Calculated properties

4H-SiC, Ni replacing Si, 4H polytype, hexagonal Si site, charge state -1, 3 unpaired electrons, free-carrier scattering neglected, defect concentration 1×10²⁰ cm⁻³, T = 300 K, RTA by HSE06 (partly with r2SCAN force constants) + T-matrix and Boltzmann transport (remark: the same calculation in r2SCAN missed its lab check on dopants that give free carriers; the defect's scattering is probably a little low; leaves out scattering by the defect's spin or reorientation; from a small supercell, whose images affect the defect strongly) → vibrational frequency below which modes carry 50% of the phonon heat flux 2.7 THz, phonon mean free path ℓ at which the normalised accumulated κ is 50% 1400 nm